1. Pt$_{4}$NiPd$_{4}$ [I4/mmm]: DFT-r2SCAN (remark: doubtful) Pd$_{4}$Ni$_{5}$–Pd$_{4}$Pt$_{5}$ mixing energy (I4/mmm endmembers as reference) -25.00 meV/atom